DFT results

Calculations on the band of the Si-H stretch of SiH2 bonded to C and Cl (2 modes per cell) at the reacting site after the step SiH2Cl2(g) → SiH2Cl* + Cl* (at the two atoms of one dimer (bare Si and bare C)) on otherwise hydrogen-saturated 2×1 silicon (001) surface (cell covering 2.4 square nanometres) with r²SCAN+rVV10 (remark: the product may have lower forms) yield an intensity-weighted centroid of the harmonic frequencies of 2177 cm-1, an anharmonicity-corrected wavenumber (Morse model) of 2098 cm-1 and an ω_harm (D in place of H) of 1566 cm-1.